ordered Mg₀.₁₂₅Zn₀.₈₇₅Se (F4̄3m) was studied in G₀W₀@r2SCAN, before the exciton, where its calculated band gap by G0W0, before the exciton equals 2.81 eV. LiMgAs (F4̄3m) was studied in G₀W₀@r2SCAN, before the exciton, where its calculated band gap by G0W0, before the exciton equals 2.54 eV.